First-principles data

reaction of Si(CH3)2(CH2Cl)(OSiH3) with H2O in water to give Si(OH)(CH3)2(CH2Cl) and SiH3(OH), 1 M undissociated species in pure water, implicit solvent only | PBE0-D3(BJ)/SMD//B3LYP-D4 (remark: checked against only a few measurements) | reaction free energy at 25 °C: 8.1 kJ/mol
reaction Sc(Me-amd)Cp2* → Sc(CH3NC(CH3)NCH2)Cp2* + H* on Al/Sc-terminated Al3Sc(111) precovered with 15.3 Al per nm², 2.03 nm² cell, Me-amd: N,N'-dimethylacetamidinate | harmonic transition-state theory on rev-vdW-DF2 (remark: this method missed its lab check on clean surfaces' barriers; the surface itself rearranges; the layer rearranges into a higher form than its reference, and a lower one may exist; only an estimate, as no saddle converged; may be too fast, as any rise to the separated fragments isn't counted) | log10 kf(200 °C) in s⁻¹: -2.4 | log10 kf(300 °C) in s⁻¹: 0.1 | log10 kf(400 °C) in s⁻¹: 1.8 | log10 of the probability of reaction per surface impingement from the gas at 300 °C: -10.3
Pt (Fm-3m), Co on Pt's site at the 1/2⟨110⟩ 60° dislocation, Burgers vector 1/2⟨110⟩, line along ⟨110⟩, glide plane (111), one defect per 8.3 Å of line | PBEsol | bulk value of the shortest Co bond length: 2.72 Å | Lowdin charge of Co, bulk: 0.50 e | Hirshfeld μ(Co), bulk site: 2.07 Bohr magnetons
non-polar orthorhombic HfO2 (space group Pbcn) doped with 6.25 cat.% Y and charge-balanced by oxygen vacancies on 1.56% of oxygen sites, epitaxially strained to the (001) plane of the polar phase at -2% biaxial strain, in its own lowest-energy orientation, single Hf30Y2O63 SQS | HSE06 on r²SCAN+rVV10 geometries (remark: not checked against measurements) | computed Eg (counting any defect levels): 4.99 eV
single Pb atom on freestanding monolayer 1H-MoSe2 with a V_Mo defect | rev-vdW-DF2 on r²SCAN+rVV10 geometries (remark: the same calculation in r2SCAN+rVV10 missed its lab check) | E_ads at the most favorable site, referenced to the isolated atom, positive for binding: 3.65 eV | transition-state energy relative to the isolated atom, for passage through the sheet: -2.39 eV | most favorable site energy, adatom on the perfect sheet as reference: -2.58 eV | transition-state energy for passing through the sheet, relative to an adatom on the pristine sheet: -1.31 eV
MoO2Br2* dissociation to MoOBr2* + O* on NH/Mo(321) with 12.6 NH species/nm², surface cell area 1.11 nm² | r²SCAN+rVV10//rev-vdW-DF2 (remark: the same calculation in rev-vdW-DF2 missed its lab check on clean surfaces' barriers; it may split as it lands; a ligand has nearly left the adsorbed molecule; the barrier may be far too high, as the top wasn't joined to the reactant; no saddle, as the path falls straight to the products) | forward barrier on the proposed reaction coordinate, measured from the adsorbed reactant: 0.75 eV
initially bare Si0.5Ge0.5(100), with buckled dimers (p(2×2)), after adsorbing 0.8 O per nm², removal of one surface atom as GeO(g), 1.23 nm² cell | rev-vdW-DF2//r²SCAN+rVV10 (remark: not checked against measurements; a rebuilt layer, which a real surface needn't reach; an upper bound; one random arrangement of the alloy) | lowest removal energy found among the sites, with any ligands supplied by the surface: 4.13 eV
(10-10) surface of fluorinated wurtzite-type ZnO, 11.9 F atoms/nm², ligand transfer F* + Sn(acac)2 → acac* + SnF(acac), which hands acac to a top Zn atom (originally bonded to 4 F and 1 O), 1.34 nm² surface cell | rev-vdW-DF2//r²SCAN+rVV10 (remark: r2SCAN+rVV10 missed its lab check on barriers; a higher saddle may lie on the way; a lower path may exist; the barrier may be largely the molecule's release from another site; the saddle may be that of another motion; the surface is metastable, as it has a lower form) | intrinsic barrier from the adsorbed state: 0.56 eV
Mo3Si (Pm-3n), interstitial Cl, most stable site, Cl next to 1 Si and 3 Mo | r2SCAN | smallest ħω of the three localized Cl modes in a rigid host lattice: 46 meV | energy quantum of the second-highest of the three localised chlorine vibrations with the host held fixed: 46 meV | highest Cl vibrational frequency ħω in the rigid-lattice approximation: 51 meV
fluorinated rutile TiO2(110), with 5.2 terminal F and 5.2 bridging F per nm², etch step *TiF + HF(g) → *TiF-F + H (on 1 O) (HF splitting its H-F bond), 1.15 nm² cell | HSE06-D3(BJ)//r²SCAN+rVV10 (remark: not checked against measurements; sensitive to the slab's thickness; the surface is metastable, as it has a lower form) | adsorption energy of the unreacted molecule (negative = exothermic): -0.24 eV | reaction energy relative to the separated reactants: 0.87 eV
a-In–Ga–Zn–O with cation ratio In:Ga:Zn = 2:3:1, O atom (bonded to 1 In and 2 Ga; 3.26 Å from the defect) at an O vacancy (charge 0; the missing O was bonded to 2 Ga and 1 Zn; nearest metals Ga at 1.5 Å, Zn at 1.8 Å, In at 2.5 Å, Ga at 3.0 Å and Zn at 3.2 Å) | LAK on r²SCAN geometries (remark: such values missed their lab check; a learned potential made the glass) | C_Q(¹⁷O): 3.85 MHz
β-ZrF4(100) with one added ZrF4 unit, ligand transfer F* + BCl3 → Cl* + BFCl2, which hands Cl to the added Zr atom (originally bonded to 6 F), 1.54 nm² surface cell | r²SCAN+rVV10 (remark: not checked against measurements) | adsorption energy of the unreacted molecule (negative = exothermic): -0.68 eV | reaction energy ΔE = E(separated products) − E(separated reactants): -0.34 eV | energy of the adsorbed product state with respect to the separated reactants: -0.66 eV | reaction energy of the product desorption step: 0.32 eV
encounter complex in the gas-phase protolytic reaction of Ta(NH2)Cl4 with NH3 yielding Ta(NH2)2Cl3 and HCl, S = 0 | PBE0-D3(BJ)//ωB97X-D3(BJ) (remark: not checked against measurements) | enthalpy relative to the separated reactants at 298 K: -93.8 kJ/mol
beta-gallium oxide, Ir atom occupying a Ga lattice site, Ga(oct) site, charge state 0, [defect] = 1 × 10²⁰ cm⁻³ | PBEsol (partly with r²SCAN force constants) + T-matrix and Boltzmann transport (remark: the same calculation in r2SCAN missed its lab check; the longest shear waves are probably too slow) | defect contribution to the mean phonon scattering rate at 1 THz: 0.43 ns⁻¹
Ru2Al3 (I4/mmm) | PBEsol on rescaled r²SCAN geometries (remark: not checked against measurements) | bulk Sharvin conductance per unit area in the [100] direction at 300 K: 0.493 ×10¹⁵ S/m²
near-interface oxygen vacancy in a-La2O3/a-HfO2, site in the amorphous La2O3 film, 5.7 Å off interface 1, CN = 4 (La) | HSE06 (remark: one site in one model) | net spin moment of the cell at charge -1: 1 Bohr magnetons | d_min(La–La) across the vacancy, q = -1: 3.71 Å | largest Hirshfeld atomic magnetic moment, on La, in charge state -1: 0.21 Bohr magnetons